Calculated properties

Compound; Space group; System; Functional; Remark; Result
amorphous InZnO_x (In/Zn = 1/1); -; "In atom (bonded to 5 O; 3.23 Å from the defect) at interstitial H (charge -1; as a hydroxyl; nearest metals Zn at 2.5 Å, Zn at 2.6 Å, Zn at 2.7 Å, In at 2.9 Å and Zn at 3.2 Å)"; DFT (r2SCAN); "such values missed their lab check, which had only other elements; a learned potential made the glass; it may ionize in a larger cell; metals trap two of the electrons, and in HSE06 such forms are almost never as stable as charge +1"; "nuclear quadrupole interaction constant C_Q(¹¹⁵In) 222 MHz; asymmetry parameter η of the electric field gradient tensor 0.61"
free-standing ZrO2 slab (parent phase: monoclinic P21/c, orientation: (111), cation layers: 6); -; clean, 1 Ti-for-Zr substitution per surface cell of 49 Å², dopants in the second cation layer; PBEsol on r²SCAN+rVV10 geometries; not checked against measurements; "dopant formation energy with rutile TiO2 as source and monoclinic ZrO2 as sink 0.159 eV per Ti; vacuum-level step change ΔΔE_vac (doped minus undoped, dopant side minus opposite side) 0.12 eV"
amorphous In-Zn oxide (In:Zn = 1:2); -; "Zn atom (bonded to 4 O; 3.74 Å from the defect) at an O vacancy (charge +2; the missing O was bonded to 2 In and 2 Zn; nearest metals Zn at 2.2 Å, In at 2.5 Å, In at 2.6 Å, Zn at 2.7 Å and Zn at 3.1 Å)"; LAK on r²SCAN geometries; "such values missed their lab check; a learned potential made the glass"; ⁶⁷Zn quadrupolar coupling constant C_Q 17.3 MHz
Os; P63/mmc; Cd on Os's site; DFT (r2SCAN); -; "q_Bader(Cd) 0.40 e; magnetic moment on the Cd atom 0 μB; relaxation volume 4.2 Å^3; d_min(Cd-Os) 2.74 Å"
wurtzite AlN; P63mc; iron incorporated on the aluminum sublattice (FeAl), charge +1, spin 2, about C3v symmetry, nucleus: Fe with 4 N at 1.89 to 1.91 Å, part of the defect and with the most spin; hybrid DFT (HSE06); -; "local spin population from Voronoi analysis 3.700 electrons; spin-up minus spin-down s occupation in the atom's PAW sphere 0.020 electrons; integrated p spin density inside the atomic PAW sphere 0.063 electrons; integrated d spin density inside the atomic PAW sphere 3.537 electrons"
zincblende BP; -; carbon at an interstitial site (C_i), neutral charge state; DFT (r2SCAN); -; "minimum principal value of the onsite force-constant tensor Φii of the carbon atom 3.2 eV/Å²; C self-force constant in the principal direction of intermediate stiffness 43.7 eV/Å²; on-site spring constant k_max of carbon in the direction of greatest stiffness 48.2 eV/Å²"
orthorhombic Hf0.5Zr0.5O2(100)/amorphous SiO2 stack; -; "O atom (bonded to 1 Si at 1.64 Å, 1 Hf at 2.15 Å and 1 Zr at 2.21 Å; 3.0 Å from the defect's centre; 0.1 Å into the orthorhombic Hf0.5Zr0.5O2 from the interface) at an O vacancy with added F (charge +1; 0.7 Å into the orthorhombic Hf0.5Zr0.5O2 from the interface) in a stack"; r²SCAN ΔSCF on HSE06 geometries; "atoms' shifts narrowly missed their lab check; one small model of the interface; the alloy is an ordered stand-in"; EB(O 1s, with defect) − EB(O 1s, same atom without defect) 0.35 eV
o-HfO2; Pca21; pair made of yttrium incorporated on the hafnium sublattice and silicon incorporated on the hafnium sublattice (YHf–SiHf), charge 0, spin 1/2, about C1 symmetry, nucleus: Hf with 7 O at 2.03 to 2.37 Å, 2.05 Å from the atom with the most spin; r²SCAN on HSE06 geometries; "a lower, rearranged state exists; the electron may be partly the host's own; the isotropic part lacks core polarization"; "Hf-177 isotropic HFCC -15.2 MHz; ¹⁷⁷Hf anisotropic hyperfine parameter b (A∥ = a + 2b) -0.48 MHz"
HfZrO4; Cmmm; Co on Hf's site; r²SCAN with HSE06 band edges; "less sure for a partly filled d or f shell; a charge may not be stable; the host's gap may be too narrow; this method missed its lab check"; "charge-state transition level (2+/+) referenced to the VBM 0.66 eV; charge-state transition level (2+/+) under the CBM 4.63 eV; charge-state transition level (+/0) referenced to the VBM 0.75 eV; charge-state transition level (+/0) under the CBM 4.55 eV"
molybdenite (MoS2); P63/mmc; pair made of rhenium incorporated on the molybdenum sublattice and carbon incorporated on the sulfur sublattice (ReMo–CS), 2H polytype, at the measured lattice, charge +1, Cs symmetry, atom: the defect's C, with 1 Re and 2 Mo as neighbours; DFT (r2SCAN); -; "single-atom spring constant k_max along the stiffest direction with all other atoms clamped 16.8 eV/Å²; self-force constant along the middle principal axis with the rest of the lattice frozen 16.4 eV/Å²; self-force constant along the softest principal axis with the rest of the lattice frozen 14.3 eV/Å²"
Hf0.5Zr0.5O2:Ba (Pca2₁, 3.12% cation-site substitution, 1.56% of O sites vacant for charge balance); -; (001) film under +2% biaxial strain, one quasirandom Zr16Hf15BaO63 supercell, lowest of the unconstrained polarization-reversal paths found, 32 f.u. reversed; DFT (LDA); "not checked against measurements; the path passes a structure below both polar states; its saddle is one of uniform reversal"; polarization switching barrier 25.5 meV per formula unit
wurtzite GaN; P63mc; pair made of hydrogen at an interstitial site and manganese incorporated on the gallium sublattice (H_i–Mn_Ga), charge 0, spin 5/2, about C3v symmetry, nucleus: Ga with 4 N at 1.90 to 1.96 Å, 3.28 Å from the atom with the most spin, mean of 6 alike; r²SCAN on HSE06 geometries; -; "⁶⁹Ga nuclear quadrupole coupling eQV_zz/h -9.68 MHz; local spin population from Voronoi analysis 0.011 electrons"